Crystal & Space group & System & Functional & Remark & Highest phonon wavenumber at q = 0 (without LO–TO splitting) [cm-1] \\
\hline
Ga2AlAs3 & #156 & -1.5% biaxial strain in the (0001) plane & PET-OMAD-S+D3(BJ) (machine-learned potential) & without LO-TO splitting & 376 \\
PdNiSi2 & #99 & - & PET-MAD-S 1.6 (machine-learned potential) & without LO-TO splitting & 395 \\
MgSe & #186 & - & DFT (PBE) & without LO-TO splitting & 324 \\
ordered Hf0.5Ti0.5N & #123 & -1.5% biaxial strain in the (001) plane & DFT (PBEsol) & without LO-TO splitting & 619 \\